| crystal | case | functional | remark | Bader charge of the reacting W atom at the transition state [e] | Bader charge of the reacting Hf atom at the transition state [e] | Bader charge of the reacting C atom at the transition state [e] |
|---|---|---|---|---|---|---|
| bare W(110) | reaction HfCp2Me2 → Hf(C5H5)2Me* + Me* (HfCp2Me2 = bis(cyclopentadienyl)dimethylhafnium) at a full inhibitor layer of bis(dimethylamino)dimethylsilane (bound by SiMe2(NMe2)2 → SiC4H12N* + C2H6N*; 1.3 per nm²), 1.48 nm² cell | r2SCAN+rVV10 | an unconfirmed saddle; the inhibitors move aside, over an unknown barrier | 0.09 | 2.07 | -0.53 |